First-principles data

O₈Ti₃Zn₂ (space group P6₃mc, no. 186) / r2SCANh / heat of formation: -2.82 eV/atom
S₁₂Ta₇ (space group Pnnm, no. 58) / r2SCAN+rVV10 / heat of formation: -1.25 eV/atom
Cu₈Ga₇O₁₆Rh (space group C2/m, no. 12) / r2SCANh / heat of formation: -1.47 eV/atom
LaN₂Sr (space group C2/m, no. 12) / DFT (r2SCAN) / heat of formation: -1.06 eV/atom
BaCu3Al2 (space group Cmmm) / DFT (r2SCAN) / heat of formation: -0.13 eV/atom
K2HgGeTe4 (space group I-42m) / r2SCAN+rVV10 / heat of formation: -0.63 eV/atom
AgIrS₂ (space group P2₁/m, no. 11) / r2SCAN+rVV10 / heat of formation: -0.37 eV/atom
Ge₃La₂NaPdRh₃ (space group P-4m2, no. 115) / DFT (r2SCAN) / heat of formation: -0.74 eV/atom
Pb4SnTe5 (space group R-3m) / r2SCAN+rVV10 / heat of formation: -0.45 eV/atom
Mn3WO6 (space group R-3) / DFT (r2SCAN) / heat of formation: -2.12 eV/atom
HfW (space group Cmmm, no. 65) / DFT (r2SCAN) / heat of formation: 0.22 eV/atom
CNbV₂ (space group P6₃/mmc, no. 194) / DFT (r2SCAN) / heat of formation: -0.31 eV/atom
Cu₃Ti₅ (space group P4/mmm, no. 123) / DFT (r2SCAN) / heat of formation: -0.10 eV/atom
AsSc₂Se (space group R-3m, no. 166) / DFT (r2SCAN) / heat of formation: -1.76 eV/atom
CaNi3ZnAl (space group P-6m2) / DFT (LDA) / heat of formation: -0.40 eV/atom
MnPd5Si (space group P4/mmm) / r2SCAN+rVV10 / heat of formation: -0.53 eV/atom
Sc2SbI2 (space group R-3m) / r2SCAN+rVV10 / heat of formation: -1.29 eV/atom
PdRh₂Ta (space group I4/mmm, no. 139) / DFT (r2SCAN) / heat of formation: -0.48 eV/atom
Co₁₆FeGe₇O₃₂ (space group P-43m, no. 215) / DFT (r2SCAN) / heat of formation: -1.45 eV/atom
Zr16O (space group P-3m1), no spin / DFT (r2SCAN) / heat of formation: -0.34 eV/atom
CuNa₂P (space group Cmcm, no. 63) / r2SCAN+rVV10 / heat of formation: -0.45 eV/atom
SbSiZr (space group P4/nmm, no. 129) / DFT (r2SCAN) / heat of formation: -0.63 eV/atom
O₅Sr₃Ti (space group P4/ncc, no. 130) / r2SCANh / heat of formation: -3.23 eV/atom
Mg₃Te₄Zn (space group P-43m, no. 215) / HSEsol / heat of formation: -0.90 eV/atom
Co₅FeGa₆ (space group Immm, no. 71) / DFT (r2SCAN) / heat of formation: -0.14 eV/atom
Cu₄K₂Se₉Y₄ (space group C2/m, no. 12) / DFT (r2SCAN) / heat of formation: -1.51 eV/atom
Pb₄Sb₂Te₇ (space group R-3m, no. 166) / r2SCAN+rVV10 / heat of formation: -0.34 eV/atom
Ba₄HfO₁₂Ti₃ (space group I4mm, no. 107) / r2SCAN+rVV10 / heat of formation: -3.54 eV/atom
GaPd₂Sm (space group Pnma, no. 62) / DFT (r2SCAN) / heat of formation: -0.91 eV/atom
CoIr₂ (space group Immm, no. 71) / DFT (r2SCAN) / heat of formation: 0.05 eV/atom
Cs₈Cu₁₆IrSe₃₂V₇ (space group P1, no. 1) / r2SCAN+rVV10 / heat of formation: -0.79 eV/atom
BiIn2O5 (space group C2/c) / DFT (r2SCAN) / heat of formation: -1.47 eV/atom